First-principles data

With ωB97X-D3(BJ), we obtain for the gas-phase conversion of TaClF$_4$ to TaCl$_2$F$_3$ via protonolysis by HCl with release of HF a Ta-Cl distance (new bond in the first product) of 2.27 Å, a Ta-Cl Mayer bond order (new bond in the first product) of 1.20, a Hirshfeld charge on the Ta in the first product of 0.83 e, a H-F distance (new bond in the second product) of 0.93 Å and a H-F Mayer bond order (new bond in the second product) of 0.97.